Simulation summary

When VNiO₃ (space group I4mm, No. 107) is calculated with r²SCAN, the magnetic moment per atom is 0.0 Bohr magnetons per atom.
We ran r²SCAN on Na2C2 (space group I4/mmm) and found that its magnetic moment per atom is 0.0 Bohr magnetons per atom.
We ran r²SCAN+rVV10 on Cd₃BiTlTe₅ (space group R3m, No. 160) and found that its magnetic moment per atom is 0.0 Bohr magnetons per atom.
When Mn3TaO6 (space group P1) is calculated with r²SCAN+U, the magnetic moment per atom is 0.4 Bohr magnetons per atom.
When NaYBr4 (space group P2/m) is calculated with PBE, the magnetic moment per atom is 0.0 Bohr magnetons per atom.
We ran r²SCAN+U on CaFe₃O₁₃P₃ (space group P2₁/m, No. 11) (remark: the magnetic order is undecided) and found that its magnetic moment per atom is 0.2 Bohr magnetons per atom.
We ran r²SCAN on NaAuTaTe3 (space group P21/m) and found that its magnetic moment per atom is 0.0 Bohr magnetons per atom.
When gamma-K₂CO₃ is calculated with r²SCANh, the magnetic moment per atom is 0.0 Bohr magnetons per atom.
We ran r²SCAN+rVV10 on SnGeF8 (space group Amm2) and found that its magnetic moment per atom is 0.0 Bohr magnetons per atom.
When GeS₂Br₆F₆ (space group P-3, No. 147) is calculated with HSE06+D3, the magnetic moment per atom is 0.0 Bohr magnetons per atom.
When Na4CuO4 (space group Cmcm) is calculated with r²SCAN+rVV10, the magnetic moment per atom is 0.0 Bohr magnetons per atom.
When Os₂CeB₂ (space group Fddd, No. 70) is calculated with PBE, the magnetic moment per atom is 0.0 Bohr magnetons per atom.
When Sn₂InLa₂ (space group P4/mbm, No. 127) is calculated with r²SCAN, the magnetic moment per atom is 0.0 Bohr magnetons per atom.
We ran PBE on MgAg₂I₄ (space group Fd-3m, No. 227) and found that its magnetic moment per atom is 0.0 Bohr magnetons per atom.
When SnCuLi₂ (space group F-43m, No. 216) is calculated with r²SCAN, the magnetic moment per atom is 0.0 Bohr magnetons per atom.
We ran HSEsol on BaAl2Se4 (space group P4/nbm) and found that its magnetic moment per atom is 0.0 Bohr magnetons per atom.
When AuCsBrCl₂ (space group P4/mmm, No. 123) is calculated with r²SCAN+rVV10, the magnetic moment per atom is 0.0 Bohr magnetons per atom.
We ran r²SCAN+D4 on SBr₂ (space group R-3, No. 148) and found that its magnetic moment per atom is 0.0 Bohr magnetons per atom.
When NiSm₂KO₅ (space group Pnma, No. 62) is calculated with r²SCAN+U (remark: 4f moments left out; the magnetic order is undecided), the magnetic moment per atom is 0.1 Bohr magnetons per atom.
When Ir₂CaP₂ (space group I4/mmm, No. 139) is calculated with r²SCAN, the magnetic moment per atom is 0.0 Bohr magnetons per atom.
We ran r²SCAN on CdPdMg (space group P-3m1, No. 164) and found that its magnetic moment per atom is 0.0 Bohr magnetons per atom.
We ran r²SCAN on RbNa2ScF6 (space group R3c) and found that its magnetic moment per atom is 0.0 Bohr magnetons per atom.
When Be₄Ni₂Zr (space group P4₂/mnm, No. 136) is calculated with r²SCAN, the magnetic moment per atom is 0.0 Bohr magnetons per atom.
When CoSnF6 (space group R-3) is calculated with r²SCAN, the magnetic moment per atom is 0.0 Bohr magnetons per atom.
We ran r²SCAN on Ga₄CdSb₄Te (space group Imm2, No. 44) and found that its magnetic moment per atom is 0.0 Bohr magnetons per atom.
We ran r²SCAN on V₂AcCs₃O₈ (space group P-3m1, No. 164) and found that its magnetic moment per atom is 0.0 Bohr magnetons per atom.
We ran r²SCAN on SrGdCuTe3 (space group Cmcm) and found that its magnetic moment per atom is 0.0 Bohr magnetons per atom.
We ran r²SCAN on WLaBaKO₆ (space group F-43m, No. 216) and found that its magnetic moment per atom is 0.0 Bohr magnetons per atom.
When Tl2Hg2PdCl8 (space group C2/m) is calculated with r²SCAN+rVV10, the magnetic moment per atom is 0.0 Bohr magnetons per atom.
When PdFeNaF₆ (space group P312, No. 149) is calculated with r²SCAN+rVV10, the magnetic moment per atom is 0.3 Bohr magnetons per atom.
We ran r²SCAN+rVV10 on KNbSe2 (space group P63/mmc) and found that its magnetic moment per atom is 0.0 Bohr magnetons per atom.
When In₄Ce (space group Imma, No. 74) is calculated with PBE, the magnetic moment per atom is 0.0 Bohr magnetons per atom.